Calculated properties

Within BEEF-vdW, Hf6Al3CN2 [No. 12] is found to have a density of states N(E) averaged over approximately EF ± 0.4 eV of 0.321 states/eV per atom.